crystal	symmetry	theory	bulk modulus B0 [GPa]
Hg2Zn4S5Se	R3m, No. 160	Stillinger-Weber (force field)	83
Sr2Lu2AgAuS6	Amm2, No. 38	GGA-PBEsol	61
Pb2IrBiO6	R-3, No. 148	GGA-PBEsol	118
Li4CaBi2	R-3m, No. 166	PET-OMat-S+D3(BJ) (machine-learned potential)	30
CaCuAsN	P4/nmm, No. 129	HSE06	91
Ba2HgS2Br2	C2/m, No. 12	GGA-PBEsol	13
ZrNbN2	P-6	GGA-PBEsol	261
CaPdRuSiGe	C2221, No. 20	PET-OMat-S (machine-learned potential)	105
BaLaAu2Sn2	P-3m1	GGA-PBEsol	56
PtPbBiO6	P312, No. 149	GGA-PBEsol	85
eta-Ti3N2	R-3m, No. 166	PET-OMat-S (machine-learned potential)	190
K2AuSb	Cmcm, No. 63	PET-OMAD-S (machine-learned potential)	17
CsNaS	P63/mmc, No. 194	PET-OMAD-S (machine-learned potential)	21
Sr2RuAgN	P4/mmm, No. 123	PET-OMAD-S (machine-learned potential)	69
BAl3PSb3	R3m, No. 160	PET-MAD-S 1.6 (machine-learned potential)	59
Zr8Pt2CuNi	I4/mmm, No. 139	MACE-MPA-0 (machine-learned potential)	148
MgZr3N	Pm-3m	SevenNet-0 (machine-learned potential)	144
HfTaRh6	P4/mmm, No. 123	PET-OMat-S (machine-learned potential)	239
Y6Al2C	Fm-3m, No. 225	GGA-PBEsol	63
ZrNbRu	I4mm, No. 107	GGA-PBEsol	190
Ti3FeAl4	P4/mmm	GGA-PBEsol	131
Lu2PtAg	P4/mmm, No. 123	PET-OMat-S (machine-learned potential)	87
CoIrAg	I4mm, No. 107	PET-OMat-S (machine-learned potential)	147
W2Mo4RuAg	Pmmm	PET-OMAD-S (machine-learned potential)	260